Computed values

cubic TiWMoCr (space group F-43m, cubic) by DFT-r2SCAN -> electron occupation of the 3d subshell per chromium atom 5.1, occupied Cr 3d band centre relative to EF -1.82 eV
orthorhombic TaNbVW (space group Pmmm, orthorhombic) by DFT-r2SCAN -> electron occupation of the 5d subshell per tungsten atom 5.0, occupied W 5d band centre relative to EF -2.09 eV
rhombohedral CsRb3K4Br8 (space group R-3m, rhombohedral) by r2SCAN+rVV10 -> electron occupation of the 5p subshell per cesium atom 6.0, Cs 5p-band center vs. VBM (occupied states) -6.19 eV, electron occupation of the 4p subshell per rubidium atom 6.0, Rb 4p-band center vs. VBM (occupied states) -8.83 eV, electron occupation of the 3p subshell per potassium atom 6.0, K 3p-band center vs. VBM (occupied states) -11.45 eV
monoclinic C8H18N2NiP2S2 (space group P2_1/c, monoclinic) by r2SCAN+rVV10 -> electron occupation of the 2p subshell per nitrogen atom 3.8, N 2p-band center vs. VBM (occupied states) -4.95 eV, electron occupation of the 1s subshell per hydrogen atom 0.6, H 1s-band center vs. VBM (occupied states) -5.89 eV, electron occupation of the 3d subshell per nickel atom 8.7, Ni 3d-band center vs. VBM (occupied states) -1.50 eV